Simulation summary

HSE06 hybrid DFT gives HfPtSi (Pnma) a computed occupied-unoccupied gap of 0.000 eV. HSEsol gives the (001) surface of CrHf$_2$N$_3$ (Immm) (slab thickness = 18.4 Å) a work function Φ of 3.84 eV. MS1 predicts that a two-dimensional crystal of CrInS$_3$ (Cmc2$_1$) (1 monolayer) has a net magnetic moment μ of 0.60 μ_B/atom. DFT (PBEsol) gives the (11-20) surface of AsSn$_2$Te (R-3m) (slab thickness = 6.3 Å) a work function Φ of 4.54 eV.